crystal, symmetry, case, method, remark, work function [eV], experiment
Ga2V2Nb(001) slab, No. 12, 9.7 Å film, r²SCAN, -, 3.26, -
Al4Pd3Mn(110) slab, No. 123, 10.5 Å film, HSE12, doubtful, 4.76, -
CoRu4Hf5(101) slab, No. 123, 12.5 Å film, HISS, -, 3.43, -
TiMoCu, P4/nmm, "(100) surface, 7.8 Å film", GGA-PBEsol, -, 3.77, -
PdPS(001) slab, No. 198, 8.7 Å film, LDA, -, 5.43, -
RuTaTi4(010) slab, No. 12, 11.1 Å film, r²SCAN, -, 4.45, -
Ga2Y4O(100) slab, No. 139, 4.5 Å film, LDA, "doubtful: the cells may differ in a second way, such as a distortion that only some of them made, so their differences needn't come from the stated change", 2.84, -
NiCo2Si3, -, "(11-20) film, about 8 Å thick ({110} on the underlying cubic axes)", r²SCAN-L, -, 4.80, -
Mg3Y3Ir2Au, P-62m, "(10-10) surface, 6.4 Å film", HSE, -, 3.19, -
Ni2B(001) slab, No. 62, 6.2 Å film, r²SCAN, -, 4.82, -
Pt2MnZr, -, "(100) film, about 8 Å thick, with Ti for the outermost Mn", r²SCAN, doubtful, 4.21, -
SnCo2Zr2(100) slab, No. 65, 7.7 Å film, GGA-PBEsol, -, 3.98, -
Sn4CuCo(11-20) slab, No. 166, 4.4 Å film, r²SCAN+rVV10, -, 4.41, -
In2Pd4Ca(100) slab, No. 140, 7.9 Å film, HSE, -, 4.23, -
WMoAl2N4, P3m1, "(11-20) surface, 7.5 Å film", TASK, -, 3.15, -
BiCoZr3(010) slab, No. 11, 7.9 Å film, HSE, -, 3.59, -
Sn2Ag2La(100) slab, No. 139, 9.0 Å film, LDA, -, 4.08, -
In2Ni6C(111) slab, No. 225, 8.6 Å film, LDA, -, 5.04, -
GaIrGe2(110) slab, No. 63, 7.1 Å film, HSE, doubtful, 4.42, -
Ga3PdSc2(10-10) slab, No. 194, 4.6 Å film, SOGGA, -, 3.51, -
AlAgAu2(110) slab, No. 123, 6.6 Å film, AM05, -, 4.38, -
La5Ga4Al, P4/mmm, "(101) surface, 10.9 Å film", GGA-PBEsol, -, 3.23, -
MgNi5, Cmmm, "(010) surface, 10.7 Å film", r²SCAN+rVV10, -, 4.74, -
La5BaSb6(010) slab, No. 12, 20.8 Å film, BLYP, "doubtful: the cells may differ in a second way, such as a distortion that only some of them made, so their differences needn't come from the stated change", 2.97, -
Ni4Zr3Si2(10-10) slab, No. 189, 21.8 Å film, HSE, -, 3.78, -
Al, P4132, "(001) surface, 10.4 Å film", HSE, -, 4.05, "Al (fcc, Fm-3m): work function 4.41 eV ((001) face)"
V4GeSiN2(11-20) slab, No. 187, 4.4 Å film, LDA, -, 4.33, -
Pt3PdGe2(110) slab, No. 26, 9.9 Å film, optB88-vdW, -, 4.94, -
Co3Mn2Si(010) slab, No. 65, 11.9 Å film, r²SCAN, -, 4.73, -
Fe2Ti4As3(010) slab, No. 38, 11.1 Å film, GGA-PBEsol, -, 4.00, -
Co3FeSc4(100) slab, No. 139, 6.5 Å film, r²SCAN+rVV10, -, 4.18, -
Cu3Zn, Pm-3m, "(111) surface, 4.2 Å film", AM05, doubtful, 4.54, -